First-principles data

When solid Mg2(tBu)4 (molecular crystal, space group P21/c, Z = 4 in the primitive cell) is calculated with rev-vdW-DF2, the Mg-C bond length (avg.) is 2.262 Å, the mean bridged Mg-Mg distance is 2.664 Å, the nearest H–H distance between neighbouring molecules is 2.19 Å, the shortest non-bonded C...H distance between molecules is 2.82 Å, the nearest C–C distance between neighbouring molecules is 3.68 Å and the shortest non-bonded Mg...C distance between molecules is 3.49 Å. When the aqueous-phase reaction of F⁻ with the gallium silicate model cluster SiF3–OGa(OH)2(H2O) that breaks the Si–O bond (microsolvated by 3 extra waters, 1 mol/L etchant, associative route) is calculated with ωB97M-V/SMD//B3LYP-D4 (remark: this method missed its lab check; includes the metal's uptake of water; the metal may hold too few waters; forms with a further bridge, which can be much lower, were left out), the E_elec(RC) rel. to isolated reactants is -77.9 kJ/mol, the relative electronic energy of TS1 (Si–F bond forming, separated reactants = 0) is -75.2 kJ/mol, the ΔEel (separated reactants → INT1 adduct) is -117.3 kJ/mol, the electronic energy of TS2 (H transfer) relative to the separated reactants is -96.3 kJ/mol, the electronic energy ΔE of intermediate 2 (adduct) referenced to the free reactants is -111.5 kJ/mol and the electronic energy of transition state 3, where the silicon–oxygen bond forms, relative to infinitely separated reactants is -95.7 kJ/mol. When an O atom (neighbours In at 2.05 Å (which has 4 O), In at 2.15 Å (5 O), In at 2.27 Å (5 O); 2.35 Å from the defect) at an O vacancy (charge +2; the missing O was bonded to 2 In and 2 Zn; nearest metals Zn at 2.2 Å, In at 2.5 Å, Zn at 2.6 Å, In at 2.6 Å and Zn at 3.3 Å) in amorphous In-Zn-O with In:Zn = 1:2 (broadened by 1 eV, energy scale aligned to the experimental peak of ZnO) is calculated with LAK with a full core hole on r2SCAN geometries (remark: such values missed their lab check; a learned potential made the glass), the O K-edge onset energy (σ = 0.25 Mb) is 530.77 eV, the O K-edge XAS intensity-weighted average energy (IWAE, 528–548 eV) is 537.62 eV, the O K-edge XAS peak position (1st of 3 peaks) is 532.3 eV, the O K-edge absorption peak energy (2nd of 3 peaks) is 535.2 eV and the O K-edge XANES peak position (peak 3 of 3) is 539.2 eV. When the complex formed by a N-for-O substitution and an Y-for-La substitution (N_O–Y_La) in A-type La2O3 (charge 0, spin 1/2, on the O site with 6 La at a mean 2.73 Å, about Cs symmetry, nucleus: La with 6 O at 2.35 to 2.73 Å and 1 N at 2.87 Å, 2.87 Å from the atom with the most spin) is calculated with HSE, the N↑ − N↓ in the atom's Voronoi cell is -0.001 electrons and the d-orbital spin population in the atom's PAW sphere is -0.002 electrons. We ran HSE on the complex formed by a N-for-O substitution and an O vacancy defect (N_O–v_O) in ZrSiO4 in I41/amd, no. 141 (charge +2, spin 1/2, about Cs symmetry, nucleus: Zr with 6 O at 2.01 to 2.22 Å and 1 N at 2.28 Å, 2.28 Å from the atom with the most spin) (remark: the isotropic part lacks core polarization) and found that its ⁹¹Zr anisotropic hyperfine coupling constant b (A∥ = a + 2b) is 0.72 MHz. When the gas-phase oxidative addition IrH(CO)3 + CH3OH → IrH2(CH3O)(CO)3 is calculated with transition-state theory with Eckart tunneling on ωB97M-V//ωB97X-D3(BJ) (remark: this method missed its lab check on rates; may be far slower at low pressure), the log10 of the reaction efficiency k/k_coll at 100 °C in the high-pressure limit is -22.4, the log10 of the reaction efficiency k/k_coll at 200 °C in the high-pressure limit is -19.0, the log10 of the reaction efficiency k/k_coll at 300 °C in the high-pressure limit is -16.6 and the log10 of the reaction efficiency k/k_coll at 400 °C in the high-pressure limit is -14.9. We ran HSE06 on r2SCAN+rVV10 geometries on monolayer PtSe2 on a polar monolayer of CuBiP2Se6 (√3×√3 on 1×1 cells, rotated by 30°, the polar layer strained to fit, the polar layer's dipole away from PtSe2, which lies on its side without the Cu) (remark: not checked against measurements) and found that its calculated bandgap energy is 1.89 eV. We ran GGA-PBEsol on Sn migration by the vacancy mechanism in θ-TaN in P-6m2 (path: the lowest for long-range travel, on Ta's site, paired with a vacancy of Ta) (remark: a rival form or path lies close; not checked against measurements) and found that its lowest principal component of the activation elastic dipole tensor, transition state minus the orientation average of the ground state (positive if the crystal expands) is -2.9 eV, its intermediate principal component of the activation elastic dipole, saddle point minus orientation-averaged ground state (positive if it expands the crystal) is 2.8 eV and its highest principal value of the activation elastic dipole tensor (saddle point minus orientation-averaged ground state, positive for expansion) is 16.7 eV. When the complex formed by a Ta-for-Hf substitution and a native O interstitial (Ta_Hf–O_i) in ordered Hf0.5Zr0.5O2 in Pc, no. 7 (ferroelectric orthorhombic phase with alternating (001) planes of Hf and Zr, q = +1, at the O site neighboring 2 Zr at 2.04–2.16 Å and 1 Hf at 2.13 Å) is calculated with r²SCAN (remark: such values missed their lab check), the O 1s binding energy shift from the defect-free crystal in the initial-state approximation, for one atom 3.2 Å from the defect centre (lower value of 2 site types at this distance) is 0.24 eV, the initial-state ΔEB(O 1s) w.r.t. perfect crystal (one atom at r = 3.2 Å from defect center, higher-valued of 2 site types at this r) is 0.64 eV, the initial-state shift in O 1s core-electron binding energy (ΔCEBE) from its perfect-crystal value, for a single atom 3.3 Å from the defect center is 0.12 eV, the initial-state shift in O 1s core-electron binding energy (ΔCEBE) from its perfect-crystal value, for a single atom 3.4 Å from the defect center is 0.55 eV and the average change in oxygen 1s binding energy from its perfect-crystal value for 2 atoms 3.8 Å from the defect center (initial-state approximation) is 0.03 eV. When diffusion of the pair of substitutional P and a vacancy on Co sites along the Σ5 (310)[001] symmetric tilt grain boundary in fluorite CoSi2 is calculated with RPBE (remark: not checked against measurements; the defect's lowest form includes an antisite, and might come apart), the E_seg relative to the same defect in bulk CoSi2 (negative = bound) is -2.35 eV. We ran PBEsol on r2SCAN geometries on Pt interstitial migration in TiTaN2 in I41/amd, no. 141 (alloy with ordered site occupancies) (remark: not checked against measurements) and found that its Em along [100] is 1.09 eV, its migration barrier in all three dimensions is 1.32 eV, its dissolution energy of Pt at the rate-limiting saddle point (reference: bulk platinum) is 10.64 eV, its relative energy of the true interstitial configuration, referenced to the most stable configuration with the atom on a host site is 0.32 eV and its migration barrier for purely interstitial diffusion, without occupying a host lattice site is 0.77 eV. We ran ωB97M-V//ωB97X-D3(BJ) on the gas-phase addition W((CH3)3CN)2(N(CH3)2)2 + N2H4 → W((CH3)3CNH)((CH3)3CN)(N(CH3)2)2(NH2NH) (remark: not checked against measurements) and found that its activation enthalpy at 298 K relative to the separated reactants on the singlet surface is 74.5 kJ/mol. When an O atom (of a hydroxyl; neighbours Zn at 1.93 Å (which has 4 O), Zn at 1.93 Å (4 O); H at 1.022 Å; 1.02 Å from the defect) at interstitial H (charge -1; as a hydroxyl; nearest metals Zn at 2.4 Å, Zn at 2.6 Å, Zn at 2.7 Å, Zn at 2.9 Å and Zn at 3.0 Å) in amorphous In-Zn-O with In:Zn = 1:5 is calculated with r²SCAN (remark: not checked against measurements; a learned potential made the glass; it may ionize in a larger cell; metals trap two of the electrons, and in HSE06 such forms are almost never as stable as charge +1; without the cell's charged background, about 0.2 eV higher per unit of positive charge; with the core hole its sign may differ), the O 1s binding energy shift without final-state effects, relative to the O average in the defect-free film is -0.22 eV and the ΔEB(O 1s, initial state) with respect to the same site in the defect-free cell is 0.26 eV. We ran r2SCAN+rVV10 on the reaction In-O + H2 → In-H + H-O of one molecule with one In-O bond in non-crystalline InGaZnO4 (at one 2.09 Å bond picked for a low transition state, with the attacked In bonded to 5 O, and the leaving O to 1 Zn and 2 In at angles of 93° and 132° to the bond, before the molecule comes) (remark: a learned potential made the glass) and found that its Bader atomic charge Q of the attacked indium centre is 1.92 e and its Bader charge on the leaving O atom is -1.24 e. We ran PBEsol on HSE06 geometries on the complex formed by a Be-for-Ga substitution and a Be-for-Ga substitution (Be_Ga–Be_Ga) in beta-Ga2O3 (charge -1, spin 1/2, on the Ga site with 4 O at a mean 1.84 Å and the Ga site with 4 O at a mean 1.84 Å, about Cs symmetry, nucleus: Ga with 4 O at 1.83 to 1.87 Å, 3.45 Å from the atom with the most spin, mean of 2 alike) and found that its nuclear quadrupole coupling constant (NQCC) of gallium-69 is 18.1 MHz and its N↑ − N↓ in the atom's Voronoi cell is -0.001 electrons. When the complex formed by a Ga-for-Zr substitution and a F interstitial defect (Ga_Zr–F_i) in m-ZrO2 (defect charge -1, electron spin 1/2, point symmetry ~C1) is calculated with r2SCAN on HSE06 geometries (remark: this charge is never the stable one), the total net spin on fluorine atoms is 0.00 electrons, the total net spin on gallium atoms is 0.00 electrons, the total net spin on oxygen atoms is 1.03 electrons and the total net spin on zirconium atoms is -0.04 electrons. When a Zn atom (bonded to 4 O and 1 H; to 5 O without the defect; 1.73 Å from the defect) at interstitial H (charge -1; as H on metal; nearest metals Zn at 1.7 Å, Zn at 1.7 Å, Ga at 2.6 Å, Ga at 3.0 Å and Zn at 3.4 Å) in amorphous Ga-Zn oxide (Ga:Zn = 1:1) is calculated with LAK on r2SCAN geometries (remark: such values missed their lab check; a learned potential made the glass; the structure isn't a minimum in HSE06; usually not the lowest form at this charge), the ⁶⁷Zn quadrupole coupling constant (C_Q) is 22.8 MHz. When a C atom (in C9H9O3Ru; bonded to O and Ru, and to Pt of the surface; C-O 1.17 Å, C-Ru 2.18 Å, C-surface Pt 2.02 Å) of the adsorbed product of the step Ru(dmbd)(CO)3 → C9H9O3Ru* + H* (Ru(dmbd)(CO)3 dissociates at a C-H bond of one of the diene's methyls; dmbd = 2,3-dimethylbutadiene) on O-covered Pt(111) (0.25 ML, fcc sites, 2×2) (areal coverage of 0.94 per square nanometer) is calculated with PBEsol ΔSCF on r2SCAN+rVV10 geometries (remark: its lab check passed, but had no case like this; the program warned about the relaxation's electronic state; the product may have lower forms), the C 1s BE (vs. EF, one-point calibration to experiment) is 285.64 eV. When an In atom (bonded to 5 O; 3.69 Å from the defect) at interstitial H (charge -1; as a hydroxyl; nearest metals In at 2.4 Å, In at 2.6 Å, Zn at 2.7 Å, Zn at 2.7 Å and In at 2.8 Å) in amorphous In-Zn-O with In:Zn = 2:1 is calculated with LAK on r2SCAN geometries (remark: such values missed their lab check, which had only other elements; a learned potential made the glass; it may ionize in a larger cell; metals trap two of the electrons, and in HSE06 such forms are almost never as stable as charge +1), the C_Q (e²qQ/h) of ¹¹⁵In is -155 MHz. We ran PBEsol on HSE06 geometries on Mo on Si's site in 3C-SiC in F-43m (3C polytype, charge +1, spin 1/2, about D2d symmetry, nucleus: C with 3 Si at 1.89 to 1.91 Å and 1 Mo at 1.98 Å, 1.98 Å from the atom with the most spin, mean of 4 alike) and found that its ¹³C isotropic hyperfine parameter a_iso is -11.3 MHz, its ¹³C anisotropic hyperfine parameter b (A∥ = a + 2b) is 1.79 MHz and its N↑ − N↓ in the atom's Voronoi cell is 0.025 electrons. We ran optB86b-vdW on r2SCAN geometries on V migration by the vacancy mechanism in Mo3Al in Pm-3n (on Mo's site, paired with a vacancy of Mo) (remark: not checked against measurements; an upper bound; activation energies built on it missed their lab check) and found that its migration barrier in all three dimensions is 3.12 eV and its energy of the highest solute–vacancy exchange transition state above the lowest-energy solute–vacancy pair is 2.94 eV. When the complex formed by a Sc-for-Hf substitution and an O vacancy defect (Sc_Hf–v_O) in monoclinic HfO2 (charge -1, on the O site with 4 Hf at 2.14 to 2.25 Å, atom: Sc with 6 O at 2.06 to 2.31 Å, part of the defect) is calculated with r²SCAN (remark: the vacancy's electrons may be shared out unevenly), the ground-state Bader charge of Sc is 2.03 e. We ran HSE on a vacant Si site near the interface of SiO2 on 4H-SiC(1-100) (1.1 Å into the 4H-SiC from interface 2, at a site bonded to 3 C + 1 O, Fermi level at the VBM of 4H-SiC, against Si) (remark: one site in one model; includes a wider rearrangement of the stack; its rebonding leaves an atom further out short of a bond; not converged with the cell's size; not checked against measurements) and found that its E^f (q = -3) is 15.40 eV and its E^f (q = -4) is 19.28 eV. When a single Mo adatom at an A step (with a square microfacet) of Ag(111) is calculated with transition-state theory on RPBE with r2SCAN+rVV10's prefactor (remark: the same calculation in r2SCAN+rVV10 missed its lab check on barriers; the adatom is metastable, as it's lower once it enters or rearranges the surface; only a scale, as the barrier is under 3 kT), the Γ_hop per path on the terrace at 25 °C is 2.6e+11 s⁻¹, the Γ_hop per path on the terrace at 100 °C is 3.5e+11 s⁻¹, the Γ_hop per path on the terrace at 250 °C is 4.9e+11 s⁻¹ and the Γ_hop per path on the terrace at 400 °C is 5.9e+11 s⁻¹. We ran TASK on a near-interface H_i at the GaN(0001)/Al2SiO5 interface (in GaN, 5.1 Å from interface 2 on its N face (000-1) facing Al2SiO5, relaxed with 1 N bond(s) at charge +1 and 3 Ga bond(s) at charge -1) (remark: one site in one model; a metastable level in HSE06; the same calculation in HSE06 missed its lab check) and found that its trap energy ET − EV for the 0/-1 transition, with respect to the GaN valence band is 1.42 eV. When an In atom (bonded to 5 O; 2.84 Å from the defect) at interstitial H (charge +1; as a hydroxyl; nearest metals In at 2.5 Å, In at 2.6 Å, In at 2.6 Å, In at 2.8 Å and In at 3.1 Å) in amorphous oxide with a metal composition of In:Ga:Zn = 10:1:1 is calculated with LAK on r2SCAN geometries (remark: such values missed their lab check, which had only other elements; a learned potential made the glass; includes a lasting rearrangement of the glass), the C_Q (e²qQ/h) of ¹¹⁵In is 104 MHz. When the reaction Rh(Me-amd)(CO)2* → Rh(Me-amd)(CO)* + CO* on Rh(111) precovered with 6.4 CH3 per nm² (1.57 nm² cell, Me-amd: N,N'-dimethylacetamidinate) is calculated with harmonic transition-state theory on rev-vdW-DF2 (remark: this method missed its lab check on clean surfaces' barriers; the saddle has no imaginary mode on a rigid slab; may be too fast, as any rise to the separated fragments isn't counted), the base-10 logarithm of the forward reaction rate constant in s⁻¹ at 200 °C is 11.9, the base-10 logarithm of the forward reaction rate constant in s⁻¹ at 300 °C is 12.1 and the base-10 logarithm of the forward reaction rate constant in s⁻¹ at 400 °C is 12.3. When interstitial O near the interface of amorphous ZrO2 on amorphous Al2O3 (3.2 Å into the amorphous ZrO2 from interface 2, bonded to 2 O at charge +2, bonded to 3 Zr at charge -2) is calculated with HSE (remark: one site in one model; a metastable level; the defect moves or rebonds away from this site; its depth differs with its charge; this method missed its lab check), the Fermi level above the amorphous Al2O3 VBM at which charge states -1 and -2 have equal formation energy is 1.20 eV and the trap level (-1/-2) below EC of a-Al2O3 is 4.24 eV. We ran rev-vdW-DF2 on NH3 on I/Mo(321) at an I precoverage of 6.3 atoms/nm² (1.11 nm² surface supercell) and found that its sum of net atomic Bader charges over the adsorbate is 0.06 e, its ΔΦ_ads is -0.30 eV and its highest harmonic vibrational frequency of the adsorbate is 3404 1/cm. We ran r2SCAN-D4//ωB97X-D3(BJ) on the gas-phase oxygen transfer WCp2 + N2O → WOCp2 + N2 (remark: the same calculation in ωB97M-V missed its lab check on transition metals' reaction enthalpies; strong spin-orbit coupling is left out) and found that its molar reaction enthalpy ΔrH at T = 298 K is -389.2 kJ/mol. We ran HSE06 on r2SCAN geometries on a Ga atom (bonded to 4 O; 4.00 Å from the defect) at interstitial H (charge -1; as H on metal; nearest metals Zn at 1.6 Å, Ga at 1.9 Å, Ga at 2.9 Å, Ga at 2.9 Å and Ga at 3.0 Å) in amorphous Ga-Zn oxide (Ga:Zn = 2:1) (remark: such values missed their lab check; a learned potential made the glass; usually not the lowest form at this charge) and found that its ⁷¹Ga quadrupolar coupling constant C_Q is 21.2 MHz. When the etch step (*N)SiF3 + HCl(g) → *NH + SiClF3(g) (HCl breaking the last Si-N back bond; once the site has reacted with 2 HF; the site also has a dative bond to *NH2) on β-Si3N4(10-10) with surface group densities of 4.5 nm⁻² for NH2 and 4.5 nm⁻² for NH (1.32 nm² supercell) is calculated with HSE06-D3(BJ)//r2SCAN+rVV10, the calculated HOMO–LUMO gap of the thin slab before the step, including surface states is 4.70 eV, the vacuum-referenced highest occupied eigenvalue of the slab prior to the step is -5.64 eV, the vacuum-referenced lowest unoccupied eigenvalue of the slab prior to the step is -0.94 eV, the calculated band gap Eg of the thin slab after reaction (surface states included, any gas-phase product removed) is 4.51 eV, the highest occupied energy level of the slab relative to vacuum after the reaction step and removal of any gaseous product is -5.39 eV and the E_LUMO − E_vac of the slab (after the step, any gaseous product desorbed) is -0.88 eV.